{"formula": "gaseous P(SiMe3)Cl2", "case": "name: dichloro(trimethylsilyl)phosphine", "xc": "ωB97X-D3(BJ)", "net atomic charge of phosphorus in the Hirshfeld scheme [e]": 0.08, "Hirshfeld charge of the Si(CH3)3 ligand [e]": 0.10, "Hirshfeld partial charge on each chlorine atom [e]": -0.09}